First-principles data

| Crystal | Space group | System | Theory | Result | measured |
|---|---|---|---|---|---|
| Cs₄Ca₄AsPSb₂ | Ama2 | - | PET-OMat-S+D3(BJ) (machine-learned potential) | shear modulus (Hill average) 9.74 GPa; Young's modulus (Hill average) 25.03 GPa; highest zone-centre vibration of the computed cell 241.9 cm⁻¹; energy relative to the I4mm order -3.706 meV/atom; Poisson's ratio (Hill average) 0.286; longitudinal speed of sound in a polycrystal 2.943 km/s | - |
| Hg₂SnSiP₄ | Ama2 | - | PET-MAD-S 1.6+D3(BJ) (machine-learned potential) | shear modulus (Hill average) 31.84 GPa; Young's modulus (Hill average) 83.17 GPa; highest zone-centre vibration of the computed cell 502.6 cm⁻¹; energy relative to the I-4 order 32.46 meV/atom; Poisson's ratio (Hill average) 0.306; longitudinal speed of sound in a polycrystal 4.327 km/s | - |
| GeBi2Sb2Se7 | P-3m1 | - | LDA | shear modulus (Hill average) 31.89 GPa; Young's modulus (Hill average) 78.66 GPa; elastic constant C11 105.7 GPa; elastic constant C12 27.38 GPa; elastic constant C13 31.39 GPa; elastic constant C33 62.35 GPa | - |
| Li₃AcSb₂ | P3̄m1 | cell parameters taken from Li₃AcBi₂ | PBEsol | shear modulus (Hill average) 26.55 GPa; Young's modulus (Hill average) 63.17 GPa; elastic constant C11 75.58 GPa; elastic constant C12 10.74 GPa; elastic constant C13 14.05 GPa | - |
| UAg2Si2 | I4/mmm | - | MACE-MPA-0 (machine-learned potential) | shear modulus (Hill average) 48.67 GPa; Young's modulus (Hill average) 127.0 GPa; highest zone-centre vibration of the computed cell 464.3 cm⁻¹; Poisson's ratio (Hill average) 0.305; longitudinal speed of sound in a polycrystal 4.351 km/s; transverse speed of sound in a polycrystal 2.305 km/s | - |
| Fe₂PtPd₄Ni₅ | Pm | - | MACE-MPA-0 (machine-learned potential) | shear modulus (Hill average) 73.71 GPa; Young's modulus (Hill average) 195.5 GPa; Poisson's ratio (Hill average) 0.326; longitudinal speed of sound in a polycrystal 5.148 km/s; transverse speed of sound in a polycrystal 2.617 km/s; elastic Debye temperature 369.6 K | - |
| FePtCo₁₄ | Amm2 | - | EAM (force field) | shear modulus (Hill average) 58.79 GPa; Young's modulus (Hill average) 159.3 GPa; Poisson's ratio (Hill average) 0.355; longitudinal speed of sound in a polycrystal 5.142 km/s; transverse speed of sound in a polycrystal 2.438 km/s; elastic Debye temperature 364.0 K | - |
| CoB₂SnO₆ | R3̄ | - | PET-OMat-S (machine-learned potential) | shear modulus (Hill average) 72.74 GPa; Young's modulus (Hill average) 186.4 GPa; elastic constant C11 312.9 GPa; elastic constant C12 108.5 GPa; elastic constant C13 77.88 GPa; elastic constant C33 180.1 GPa | - |
| MgIr₂Ge₂ | Pmmn | - | PET-MAD-S 1.6 (machine-learned potential) | shear modulus (Hill average) 42.63 GPa; Young's modulus (Hill average) 115.6 GPa; Poisson's ratio (Hill average) 0.356; longitudinal speed of sound in a polycrystal 4.116 km/s; transverse speed of sound in a polycrystal 1.947 km/s; elastic Debye temperature 256.9 K | - |
| γ-CuBr | F-43m | - | r2SCAN | shear modulus (Hill average) 11.63 GPa; Young's modulus (Hill average) 32.38 GPa; elastic constant C11 57.53 GPa; elastic constant C12 45.82 GPa; elastic constant C44 18.38 GPa | C11 43.5 GPa, C12 34.9 GPa, C44 14.7 GPa |
| Zr₂MoGe₂ | P4/mbm | - | PET-OMAD-S (machine-learned potential) | shear modulus (Hill average) 97.12 GPa; Young's modulus (Hill average) 241.0 GPa; elastic constant C11 278.5 GPa; elastic constant C12 125.0 GPa; elastic constant C13 87.86 GPa; elastic constant C33 246.2 GPa | - |
| CsCaBi | P4/nmm | P = 3 GPa | SevenNet-l3i5 (machine-learned potential) | shear modulus (Hill average) 5.29 GPa; Young's modulus (Hill average) 14.90 GPa; elastic constant C11 31.55 GPa; elastic constant C12 25.04 GPa; elastic constant C13 22.84 GPa; elastic constant C33 37.27 GPa | - |